DFT results

CoPdAuAgSn4 [Cm, #8]; GGA-PBEsol; average nearest-neighbor distance at the 8-coordinate Pd site 2.718 Å
Fe3Pd [P2/m, #10]; GGA-PBEsol; average nearest-neighbor distance at the 8-coordinate Pd site 2.562 Å
PdCu6Al7 [P2/m, #10]; r²SCAN; average nearest-neighbor distance at the 8-coordinate Pd site 2.620 Å